First-principles data

Be4 Fe1 Ge1 (F-43m), in the Be4FeSi lattice by DFT (r2SCAN) => bulk modulus B 210 GPa
Al4 Mo2 Pt2 Ta1 (C222), under an applied pressure of 4 GPa by DFT (r2SCAN) => volume per atom 15 Å^3/atom
Ba6 Mo2 N6 O1 (R-3) by DFT (LDA) (remark: doubtful: it includes the strain energy of another functional's geometry) => E_form -1.3 eV per atom
Hf1 Pt1 Te4 (P2/m), in the TiPtTe4 lattice by vdW-DF2 => calculated band gap 0.0 eV